{"formula": "AsSc2Sn", "sg": "Cmcm, no. 63", "xc": "DFT-r2SCAN", "ε″ (interband, 3 eV)": 15, "ε″ (interband, 5 eV)": 9.1}
{"formula": "ZrCo2Pt", "sg": "P4/mmm", "xc": "DFT-r2SCAN", "ε″ (interband, 0.5 eV)": 23, "ε″ (interband, 0.75 eV)": 12, "ε″ (interband, 1 eV)": 14, "ε″ (interband, 1.25 eV)": 19, "ε″ (interband, 1.5 eV)": 22, "ε″ (interband, 2 eV)": 39}
{"formula": "NaCl-type MnN", "xc": "DFT-r2SCAN", "ε″ (interband, 3 eV)": 7.9, "ε″ (interband, 5 eV)": 6.8}
{"formula": "AlNi4Zr5", "sg": "P4/m, no. 83", "xc": "DFT-r2SCAN", "ε″ (interband, 3 eV)": 18, "ε″ (interband, 5 eV)": 7.9}
{"formula": "BiSr", "sg": "C2/m, no. 12", "xc": "r2SCAN+rVV10", "ε″ (interband, 3 eV)": 11, "ε″ (interband, 5 eV)": 7.1}
{"formula": "AsCaHfP", "sg": "R3m, no. 160", "xc": "DFT-r2SCAN", "ε″ (interband, 0.5 eV)": 1.7, "ε″ (interband, 0.75 eV)": 0.37, "ε″ (interband, 1 eV)": 1.8, "ε″ (interband, 1.25 eV)": 15, "ε″ (interband, 1.5 eV)": 20, "ε″ (interband, 2 eV)": 16}
{"formula": "CuPd3Sb4Sr2", "sg": "P-4m2, no. 115", "xc": "DFT-r2SCAN", "ε″ (interband, 3 eV)": 8.9, "ε″ (interband, 5 eV)": 7.9}
{"formula": "IrMg3Pd2Y3", "sg": "P-62m, no. 189", "xc": "DFT-r2SCAN", "ε″ (interband, 3 eV)": 11, "ε″ (interband, 5 eV)": 5.2}
{"formula": "AuMn2", "sg": "I4/mmm, no. 139", "xc": "DFT-r2SCAN", "ε″ (interband, 0.5 eV)": 8.4, "ε″ (interband, 0.75 eV)": 6.9, "ε″ (interband, 1 eV)": 7.2, "ε″ (interband, 1.25 eV)": 14, "ε″ (interband, 1.5 eV)": 15, "ε″ (interband, 2 eV)": 19}
{"formula": "AgAl4Ba2Ge3", "sg": "P-4m2, no. 115", "xc": "DFT-r2SCAN", "ε″ (interband, 0.5 eV)": 71, "ε″ (interband, 0.75 eV)": 31, "ε″ (interband, 1 eV)": 28, "ε″ (interband, 1.25 eV)": 26, "ε″ (interband, 1.5 eV)": 27, "ε″ (interband, 2 eV)": 20}
{"formula": "AsPSn2", "sg": "R-3m, no. 166", "xc": "DFT-r2SCAN", "ε″ (interband, 3 eV)": 18, "ε″ (interband, 5 eV)": 3.2}
{"formula": "Ba2ScPd4Sb3", "sg": "P-4m2", "xc": "DFT-r2SCAN", "ε″ (interband, 3 eV)": 8.5, "ε″ (interband, 5 eV)": 6.9}
{"formula": "Hg3Ho", "sg": "P63/mmc, no. 194", "xc": "DFT-r2SCAN", "ε″ (interband, 3 eV)": 9.9, "ε″ (interband, 5 eV)": 5.3}
{"formula": "Mg2Cu4Au3", "sg": "C2/m", "xc": "DFT-r2SCAN", "ε″ (interband, 0.5 eV)": 69, "ε″ (interband, 0.75 eV)": 30, "ε″ (interband, 1 eV)": 28, "ε″ (interband, 1.25 eV)": 21, "ε″ (interband, 1.5 eV)": 10, "ε″ (interband, 2 eV)": 5.4}
{"formula": "SrNiCuGa", "sg": "R3m", "xc": "DFT-r2SCAN", "ε″ (interband, 3 eV)": 6.0, "ε″ (interband, 5 eV)": 4.4}
{"formula": "Ga2Ir2MgSc", "sg": "P-3m1, no. 164", "xc": "DFT-r2SCAN", "ε″ (interband, 3 eV)": 15, "ε″ (interband, 5 eV)": 8.7}